DFT results

Experimentally, SnS (Pnma) has an ionisation energy of 4.71 eV (single crystal, 300 K, XPS). We ran DFT (LDA) on the (010) surface plane of stannous sulfide (space group Pnma) (8.0 Å film) and found that its ionization potential is 5.34 eV.

When the (101) surface of tetragonal ZrOS (space group P4/nmm) (9.3 Å film) is calculated with DFT-PBEsol, the ionization potential is 5.30 eV.

When the (010) surface plane of monoclinic zirconium(IV) oxide (space group P2_1/c) (10.4 Å film) is calculated with WC, the ionization potential is 3.32 eV.

We ran PW91 on the (11-20) surface of AlBN2 (space group R3m) (7.1 Å film) and found that its ionization potential is 4.82 eV.

When the (0001) surface plane of InGaO3 (space group R-3) (14.1 Å film) is calculated with DFT-PBEsol, the ionization potential is 6.21 eV.

When neutral antisite sulfur on the germanium sublattice (SGe) in a sheet of germanium(II) sulfide (32-atom cell) is calculated with DFT-r2SCAN (remark: doubtful), the ionization potential is 5.23 eV.

We ran DFT (LDA) on the (10-10) surface plane of Pb3SeTe2 (space group P-3m1) (15.8 Å film) and found that its ionization potential is 4.85 eV.

We ran vdW-DF-cx on the (001) surface plane of Al4GeO8 (space group C2/m) (15.1 Å film) and found that its ionization potential is 6.72 eV.